Simulation summary

Within SevenNet-0 (machine-learned potential), Li$_{3}$Co$_{2}$AuO$_{6}$ (#12) (remark: doubtful: it relaxed to a cell whose proportions differ from the given one's by over 8%) is found to have a mean atomic volume of 10 Å^3/atom.
InAl$_{5}$P$_{6}$ (#8) was studied in PET-OMAD-S (machine-learned potential), where its formation energy from the elements equals -0.5 eV atom⁻¹.
When unstrained WO3 (monoclinic, P21/c) is measured, the band gap is 2.8 eV. Within GGA-PBE, alpha-tungstia (#129) ([001]–[110] shear strain: +4.5%) is found to have a calculated bandgap energy of 0.6 eV.
Within GGA-PBEsol, HfTa$_{2}$WC$_{4}$ (#160) is found to have an average DOS within approximately ±0.4 eV of the Fermi level of 0.304 states/eV per atom.
Within GGA-PBEsol, In$_{5}$Sc$_{3}$N$_{8}$ (#35) (biaxial ε$_{∥}$ = -1.5%, (010) plane) is found to have a longest N–X distance (X = first-shell neighbor) of 2.164 Å and a relative change in the (010) interplanar spacing of 1.407 %.
Cd$_{4}$Zn$_{2}$S$_{3}$Se$_{3}$ (#156) was studied in r2SCAN meta-GGA, where its harmonic average of the effective mass of holes over crystal directions equals 0.390 m_0.
Within PET-OMat-S (machine-learned potential), MnIr$_{3}$ (#63) (biaxial ε$_{∥}$ = -2%, (001) plane) is found to have a mean atomic volume of 13 Å^3/atom.
Zn4KAs3 (#123) was studied in r2SCAN meta-GGA, where its conduction-band effective mass equals 0.22 m_0.